Simulation summary

Task: estimate the DFT (PBE) result for SnSiO4 in P-42_1m.
Answer: calculated E_gap 1.9 eV

Task: estimate the PET-MAD-S 1.6 (machine-learned potential) result for Mg4Ge2SnSiN8 in P1 (sheared by +0.75% between the [001] and [100] axes).
Answer: strain-induced change in total energy 0.188 meV/atom and shear component of the stress tensor 0.678 GPa

Q: What does TPSS give for ilmenite-type NaNbO3 in R-3 (remark: doubtful: it includes the strain energy of another functional's geometry)?
A: The energy relative to the Pm-3m phase is -27.23 meV/atom.

Q: What does DFT (r2SCAN) give for HfC in P63mc (-1.5% biaxial strain in the (0001) plane)?
A: The minimum optical phonon frequency ω_min at the Γ point (imaginary modes negative) is 65.83 cm⁻¹.